1. the aqueous cleavage of the Si-N bond of Si(NH2)3-N(SiH3)2 (a cluster model of silicon nitride) by HF with H3O⁺, 3 further explicit waters, etchant at 1 mol/L, its parts already together, associative path: r2SCAN-D4/SMD//B3LYP-D4 (remark: this method missed its lab check; probably overstates the barrier, as another protonated group would leave first; ωB97M-V's Si-N barriers are far below those from measured etch rates) Gibbs energy of activation at 25 °C taken as the largest increase from the reactants or any preceding minimum 75.1 kJ/mol, log10 of the reaction rate per bond in 1/s from the Eyring equation at 25 °C with the preassociated etchant complex at 1 M -0.4